First-principles data

At the PBEsol level, Tl2MgSiS4 (#121) shows an energy of formation of -0.8 eV/atom.

According to HSE06, La4Pt4SbAs3 (#44) has an energy of formation of -1.5 eV/atom.